[r²SCAN+rVV10] Ba2HfMnO6 (space group P4/mmm) (remark: not the ground state): net spin moment = 0.30 μ_B/atom
[PBE0@PBE] KNbSe3 (space group R3m, no. 160): calculated E_gap = 1.72 eV